First-principles data

| formula | space group | case | theory | result |
|---|---|---|---|---|
| (001)-oriented RuPdSbTe$_{3}$ surface | P2$_{1}$, no. 4 | slab: large | r2SCAN meta-GGA | DFT-r2SCAN H$_{2}$O adsorption energy -0.62 eV |
| paramelaconite (Cu$_{4}$O$_{3}$) | - | (112) slab, slab: large | r2SCAN meta-GGA | DFT-r2SCAN H$_{2}$O adsorption energy -1.39 eV; DFT-r2SCAN NH$_{3}$ adsorption energy -1.71 eV; r2SCAN adsorption energy difference (H$_{2}$O minus NH$_{3}$) 0.32 eV |
| (001)-oriented Ag$_{2}$Ir$_{5}$Mg surface | P2/m, no. 10 | slab: large | r2SCAN meta-GGA | DFT-r2SCAN H$_{2}$O adsorption energy -0.42 eV; DFT-r2SCAN NH$_{3}$ adsorption energy -0.95 eV; r2SCAN adsorption energy difference (H$_{2}$O minus NH$_{3}$) 0.53 eV |
| (10$\bar{1}$0)-oriented ordered W$_{0.5}$Mo$_{0.5}$B$_{4}$ surface | P$\bar{6}$m2, no. 187 | slab: large | r2SCAN meta-GGA | DFT-r2SCAN H$_{2}$O adsorption energy -1.17 eV; DFT-r2SCAN NH$_{3}$ adsorption energy -1.56 eV; r2SCAN adsorption energy difference (H$_{2}$O minus NH$_{3}$) 0.39 eV |